Compound, Symmetry, Case, Functional, Remark, Result
Ti2LaKO6, Fm-3m, -, PBEsol, doubtful, hole effective mass (harmonic mean over directions) 1.378 m0
WMo3S8, Imm2, -, PET-OMat-S+D3(BJ) (machine-learned potential), without LO-TO splitting, highest Γ-point phonon frequency 459 cm-1
LuLiH2F2, R3m, at 8 GPa, PET-OMat-S (machine-learned potential), -, volume 10.3 Å³/atom
BaZnCd2O4, P4/mmm, -, PBEsol, -, calculated band-gap energy 0.00 eV